First-principles data

With DFT (r2SCAN), we obtain for TlAgCsFrCl₆ (space group F-43m, cubic) a formation energy from the elements of -1.48 eV/atom.
With DFT (r2SCAN), we obtain for B₃PAsSb (space group Imm2, orthorhombic) a wavenumber of the lowest-lying optical phonon at the Brillouin zone centre (negative if imaginary) of 144.4 cm⁻¹, a lattice thermal conductivity at 300 K, averaged over x, y and z of 189.4 W/m·K and a lattice thermal conductivity (κ_xx + κ_yy + κ_zz)/3 at 300 K with one isotope per element of 234.1 W/m·K.
Calculations on CdRh₅ (space group P4/mmm, tetragonal) (-1.2% uniaxial strain along [110]) with DFT-PBEsol (remark: without LO-TO splitting) yield an ω_max(Γ) of 241 cm⁻¹.
Calculations on Ni2AuAg (space group Fm-3m) (on the lattice of Ni2AuSn) with DFT-PBEsol yield a wavenumber of the lowest-lying optical phonon at the Brillouin zone centre (negative if imaginary) of 120.7 cm⁻¹.